Simulation summary

- Ir(acac)(CO)(ads) on Ir(111), acac: acetylacetonate: rev-vdW-DF2 (remark: this method missed its lab check) formation energy ΔE_f with respect to solid iridium and gaseous CH4, H2O and H2 6.11 eV
- 4H-SiC(0001), with one OH on each top Si atom, Hf atom (bonded to 4 I, and to 3 O of the surface) of intact adsorbed HfI4, coverage 1.02 per nm²: r2SCAN ΔSCF on r2SCAN+rVV10 geometries (remark: not checked against measurements; an idealized termination; less sure for a transition metal in a compound) ΔBE(Hf 4f7/2) vs. gas-phase HfI4 (reference Hf bonded to 4 I) -1.61 eV, Hf 4f7/2 initial-state shift vs. Hf bound to 4 I in HfI4(g) -0.63 eV, electronic relaxation part of the hafnium 4f7/2 XPS shift, referenced to Hf attached to 4 I in HfI4 vapour -0.98 eV
- near-interface N dangling bond back-bonded to two Al and one Ga for Si3N4 on polar Al0.25Ga0.75N faces, in Al0.25Ga0.75N, 1.0 Å from interface 2 (Si3N4 on N-face Al0.25Ga0.75N(000-1)), E_F at the Al0.25Ga0.75N VBM, referenced to molecular H2: DFT-r2SCAN (remark: one site in one model; not checked against measurements) defect formation energy at charge 0, measured from the H-passivated configuration of the site 2.40 eV, defect formation energy at charge -1, measured from the H-passivated configuration of the site 3.37 eV
- AlCl3/m-ZrO2(-111) (clean surface), not dissociated, surface concentration 0.75E14 cm-2: HSE06-D3//r2SCAN+rVV10 (remark: not checked against measurements; at best metastable, as a reacted form is lower in r2SCAN+rVV10) adsorption energy per half Al2Cl6 molecule consumed, free Al2Cl6 as reference -3.02 eV
- Mn(H2O)6³⁺ (aq), spin quintet, in an octahedral ligand field: ωB97M-V/SMD//B3LYP-D4 with no outer waters IAO partial charge of Mn 1.80 e, average IAO charge per water ligand 0.20 e, maximum hydrogen IAO charge 0.467 e, integrated spin density on Mn 3.86
- a-In–Ga–Zn–O with cation ratio In:Ga:Zn = 1:2:1, In atom (bonded to 6 O at 2.11 to 2.27 Å), undefected host, quenched structure no. 1: LAK on r2SCAN geometries (remark: such values missed their lab check, which had only other elements; a learned potential made the glass; the sign means little, as η is near 1) ¹¹⁵In quadrupolar coupling constant C_Q 157 MHz
- HfO2 on In-terminated InP(001), O atom (bonded to 3 Hf at 2.03 to 2.29 Å; 2.2 Å into the amorphous HfO2 from the interface) in a stack: r2SCAN ΔSCF on HSE06 geometries (remark: atoms' shifts narrowly missed their lab check; one small model of the interface) O 1s core-electron binding energy shift (ΔCEBE), with the a-HfO2 interior average set to zero -0.16 eV
- loss of one H atom from adsorbed CH3CCHCCH2 to the surface, forming CH2CCHCCH2* and H*, on Al-terminated RuAl(100): harmonic transition-state theory on RPBE//rev-vdW-DF2 log10(k_1/s⁻¹), forward step, T = 200 °C -3.2, log10(k_1/s⁻¹), forward step, T = 300 °C -0.6, log10(k_1/s⁻¹), forward step, T = 400 °C 1.3, log10 of the backward rate constant in site⁻¹ s⁻¹ at 300 °C and unit coverages 5.2
- atomic F adsorbed on hydroxylated wurtzite ZnO(0001), with 5.6 bridging OH per nm², 0.92/nm² coverage: rev-vdW-DF2//r2SCAN+rVV10 (remark: not checked against measurements; a self-trapped state could be lower; the gap nearly closes, so it's sensitive to the cell and method; the slab has an unscreened polarization field) E_ads (negative for stable adsorption) -3.23 eV, adsorption energy per half F2 molecule consumed, free F2 as reference -2.06 eV
- germanium, interstitial H atom, defect charge of +1: DFT-PBEsol (remark: the host's gap nearly or wholly closes in this functional; rough, as an atom is too loosely held to be harmonic) H self-force constant along the softest principal axis 0.3 eV/Å², on-site force constant of H along the intermediate principal axis 0.3 eV/Å², on-site IFC of H (stiffest axis) 12.7 eV/Å²
- the aqueous conversion of [Ni(NH2O)(H2O)5]⁺ (octahedral, triplet, ligand bound by 1 amine N) to [Ni(NH2OH)(OH)(H2O)4]⁺ (octahedral, triplet, ligand bound by 1 O on N, protonated at amine N), balanced by liquid water; ligand, in any protonation state: hydroxylamine: r2SCAN-D4/SMD//B3LYP-D4 with no outer waters (remark: not checked against measurements) standard Gibbs free energy change at 25 °C -1.4 kJ mol⁻¹
- loss of one H atom from adsorbed Ta(C2H5)I4 to the surface, forming Ta(C2H4)I4* and H*, on Al-terminated Al3Ta(110): r2SCAN+rVV10//rev-vdW-DF2 (remark: this method puts whole depositions too far uphill) ΔE of reaction with adsorbates at infinite separation 0.52 eV
- a-HfO2 (6.7 OH/nm²), reaction O-H* + AlMe2(OiPr) → O-AlMe2* + iPrOH (AlMe2(OiPr) = isopropoxodimethylaluminium), simulation cell cross-section 1.19 nm²: rev-vdW-DF2//r2SCAN+rVV10 (remark: r2SCAN+rVV10 missed its lab check on barriers; one patch of a glass that a learned potential made) transition-state energy referenced to the reactants at infinite separation -2.00 eV
- bare W(110), reaction Hf(OtBu)4 → C16H35HfO4* + H* (by C-H scission; Hf(OtBu)4 = tetrakis(tert-butoxo)hafnium) at a full inhibitor layer of bis(dimethylamino)dimethylsilane (bound by SiMe2(NMe2)2 → SiC4H12N* + C2H6N*; 1.3 per nm²), 1.48 nm² cell, gas at 10 Pa: transition-state theory on r2SCAN+rVV10 (remark: not checked against measurements; the inhibitors move aside, over an unknown barrier; with estimated vibrations) Arrhenius activation energy for reaction from the adsorbed state (250 °C) 1.27 eV, lg(A/s⁻¹) for the forward reaction of the adsorbed reactant, T = 250 °C 9.7, log k (base 10, k in s⁻¹) for the surface reaction from the adsorbed state at 250 °C -2.5, log10(k_rev/s⁻¹) at 250 °C 4.9, log10 of the fraction of impinging molecules that react at 250 °C -15.6
- InGaZnO4 in the amorphous phase, O atom (bonded to 1 In, 1 Ga and 1 Zn; 3.72 Å from the defect) at an O vacancy holding two H (charge +2; as one H on metal and a hydroxyl; the missing O was bonded to 1 In, 1 Ga and 1 Zn; nearest metals Ga at 1.8 Å, In at 2.4 Å, Zn at 2.5 Å, Zn at 3.0 Å and Ga at 3.6 Å): DFT-r2SCAN (remark: such values missed their lab check; a learned potential made the glass) oxygen-17 quadrupolar coupling C_Q 4.35 MHz, quadrupolar asymmetry parameter η_Q 0.73
- Cl-passivated Si(100)-2×1 with each dimer atom bonded to one Cl, reaction Cl* + PH3 → PH2* + HCl, simulation cell cross-section 1.18 nm²: optB88-vdW//r2SCAN+rVV10 (remark: not checked against measurements; the gaseous product is hardly bound there) E(adsorbed products) − E(separated reactants) 0.71 eV
- MgO in Fm-3m, Li migration by the interstitial mechanism, path: the lowest for long-range travel, charge +1: DFT-HSE06 (remark: not checked against measurements) diffusion barrier 1.43 eV, migration volume ΔV_m = ∂E_m/∂P 3.7 Å^3, biaxial strain sensitivity of the activation energy for migration, (001) plane, tension positive, signed minimum over orientations -230 meV/%, highest slope of migration energy vs. tensile biaxial strain in the (001) plane among hop orientations 36 meV/%, min. dE_m/dε over orientations (uniaxial stress ∥ [110], tensile ε > 0) -137 meV/%, maximum strain derivative of the migration barrier over orientations, uniaxial stress along [110] (tensile strain positive) 17 meV/%
- CH3Cl* dissociation to CH3* + Cl* at the (0001) surface of ruthenium: optB88-vdW//rev-vdW-DF2 (remark: the same calculation in rev-vdW-DF2 missed its lab check) activation energy from the adsorbed reactant 0.69 eV, E_TS relative to the gas-phase reactant 0.01 eV
- gas-phase reaction MoOF4 + SiH(OSiH3)3 → Mo(Si(OSiH3)3)(OH)F4, second reactant: a molecular model of a hydride; surface modeled: silica: PW6B95-D3(BJ)//ωB97X-D3(BJ) (remark: not checked against measurements; a species has a lower, rearranged form) ΔH_rxn at 298 K 74.7 kJ mol⁻¹
- gas-phase proton-transfer reaction TaBr5 + HCOOH → Ta(HCOO)Br4 + HBr: transition-state theory with Eckart tunneling on r2SCAN-D4//ωB97X-D3(BJ) (remark: the same calculation in ωB97M-V missed its lab check on rates; overstated, as the saddle lies below the reactants; another path may be far faster) log10(k_∞/cm³ molecule⁻¹ s⁻¹) at 100 °C -14.2, log10(k_∞/cm³ molecule⁻¹ s⁻¹) at 200 °C -14.1, log10(k_∞/cm³ molecule⁻¹ s⁻¹) at 300 °C -14.0, log10(k_∞/cm³ molecule⁻¹ s⁻¹) at 400 °C -14.0
- HCO_ad on the molybdenum (110) facet already bearing Cp ligands at a surface density of 2.3 nm⁻², cell cross-section 1.75 nm^2: r2SCAN+rVV10//rev-vdW-DF2 (remark: the same calculation in rev-vdW-DF2 missed its lab check on clean surfaces) E_form (ref. CH4(g), H2O(g), H2(g)) 0.29 eV
- ionizing collision of an electron with a free CH2FCHF molecule producing CH2FCF + H⁺ + 2e, parent molecule: 1,2-difluoroethyl radical: ωB97M-V//ωB97X-D3(BJ) (remark: not checked against measurements) thermochemical onset at 0 K 17.20 eV
- two-atom system of uncharged P and Hf in free space, lowest electronic state found, interaction energy divided by the bare nuclear Coulomb repulsion: scalar-relativistic r2SCAN (remark: not checked against measurements; lacks spin-orbit coupling, which matters here) Coulomb screening function at an internuclear distance of 1.5 Å 0.00109, Coulomb screening function at an internuclear distance of 1.6 Å 0.000593, Coulomb screening function at an internuclear distance of 1.8 Å -9.6e-05, Coulomb screening function at an internuclear distance of 2 Å -0.000441
- one H atom captured in an O vacancy in a-InGaZnO_x (In:Ga:Zn = 1:1:4), total charge 0, r(H–Zn) = 1.57 Å, r(H–In) = 1.95 Å, r(H···O) = 2.34 Å to the nearest O: DFT-r2SCAN (remark: a learned potential made the glass) net charge on H by Bader partitioning -0.43 e
- β-ZrF4(100) with one added ZrF4 unit, reaction ZrCl* + 3 F* → ZrF3Cl(g) at the added Zr atom (originally bonded to 6 F), 1.54 nm^2 surface supercell: ωB97M-V//r2SCAN+rVV10 (remark: not checked against measurements) etch product desorption energy 1.97 eV
- pristine Cu(111), reaction Hf(MeCp)2Me(OMe) → Hf(MeCp)2(OMe)* + Me* (Hf(MeCp)2Me(OMe) = methoxo(methyl)bis(methylcyclopentadienyl)hafnium) at a full inhibitor layer of 3-hexyne (bound by hexyne → C6H9* + ½ H2; 2.7 per nm²), simulation cell cross-section 1.48 nm²: rev-vdW-DF2//r2SCAN+rVV10 (remark: not checked against measurements; a product has no bond to the surface, and might desorb; the inhibitors move aside, over an unknown barrier) E(adsorbed products) − E(separated reactants) 0.93 eV
- organosilicate glass (SiCOH) with one methyl group to each Si (modelled as Si22C22O33H66), one H2O molecule: transition-state theory on r2SCAN on r2SCAN+rVV10 geometries (remark: not checked against measurements; the glass is a bond-switching model; uncertain by an order of magnitude or more; a real film may be far more permeable; in some cells a lower path may be missing) base-10 logarithm of the dilute-gas permeability P in mol/(m s Pa) at 200 °C, median across 5 cells -15.7, base-10 logarithm of the dilute-gas permeability P in mol/(m s Pa) at 400 °C, median across 5 cells -15.4
- the asymmetric 90° grain boundary (0 0 -1)/(2 -1 0) in D022 Al3Ti: LAK + Landauer transport (remark: the same calculation in r2SCAN missed its lab check on pure metals' clean boundaries) areal resistance 3.04 fΩ m², average electron reflection coefficient, incident from the (0 0 -1) grain 59.8 %, average electron reflection coefficient, incident from the (2 -1 0) grain 61.9 %, Landauer conductance per unit cross-sectional area 0.2002 ×10¹⁵ S/m²
- LiSr2Ge3 in #69, r²SCAN geometry, a < b < c setting: DFT-PBEsol a-axis ρ₀λ figure of merit in the constant-mean-free-path approximation 40.4 ×10⁻¹⁶ Ω m², b-axis ρ₀λ figure of merit in the constant-mean-free-path approximation 119 ×10⁻¹⁶ Ω m², ρ₀λ product along c (constant mean free path approximation) 87.8 ×10⁻¹⁶ Ω m², resistivity × mean free path (constant MFP, based on direction-averaged conductivity) 67.4 ×10⁻¹⁶ Ω m²
- bare TiN(100), reaction MoO2Cl2 → MoO2Cl* + Cl* at a full inhibitor layer of hexanethiol (bound by HexSH → C6H13S* + ½ H2; 5.6 per nm²), 1.78 nm² cell, gas at 10 Pa: transition-state theory on r2SCAN+rVV10 (remark: not checked against measurements; from a constrained structure, not a true saddle; its electronic state is in doubt; other bonds change too; the inhibitors move aside, over an unknown barrier; the top may be a constrained point on the way into the layer; with estimated vibrations) lg(r_net / s⁻¹) per site, competing pathways excluded, T = 250 °C -18.6, lg(r_net / s⁻¹) per site, competing pathways excluded, T = 400 °C -14.6, lg(r_net / s⁻¹) per site, competing pathways excluded, T = 550 °C -11.9
- gas-phase dissociative electron attachment e⁻ + Te(vinyl)Cl → TeCl⁻ + C2H3: r2SCAN-D4//ωB97X-D3(BJ) (remark: not checked against measurements) thermochemical onset at 0 K 0.21 eV
- uncharged aqueous species [Zr(C2F3O2)(OH)3(H2O)2], distorted octahedral, singlet, ligand bound by 1 carboxyl O; ligand, in any protonation state: trifluoroacetate: B3LYP-D4/C-PCM with no outer waters maximum harmonic vibrational wavenumber 3838 cm^-1